Simulation summary

Compound & Symmetry & Method & Calculated band-gap energy [eV] \\
\hline
tetragonal sodium silver gallium sulfide (NaAgGa$_{2}$S$_{4}$) & I$\bar{4}$, tetragonal & HSE & 2.92 \\
rhombohedral magnesium selenide (MgSe$_{2}$) & R$\bar{3}$m, rhombohedral & AM05 & 0.00 \\